First-principles data

formula & system & functional & effective number of nearest neighbors of Y & average bond length l$_{av}$ of Y [Å] & effective number of nearest neighbors of Zr & average bond length l$_{av}$ of Zr [Å] & effective number of nearest neighbors of O & average bond length l$_{av}$ of O [Å] \\
\hline
antipolar orthorhombic (Pbca) ZrO2 with Y on 3.12% of the cation sites and H on 1.56% of the anion sites & stress-free, one quasi-random Zr31YO63H cell & r²SCAN+rVV10 & 6.9 & 2.253 & 6.8 & 2.149 & 3.4 & 2.149 \\